crystal	symmetry	case	theory	E(⁴T_2) of Cr³⁺ [eV]	Cr³⁺ ⁴T1(F) band energy [eV]
orthorhombic Ba2In2O5	-	ion: Cr3+, site: In	NEVPT2	1.70	2.71
Ba2ScO2(BO3)	Ima2	-	NEVPT2	1.82	2.82
InTiAsO6	P-31c	-	NEVPT2	1.43	2.30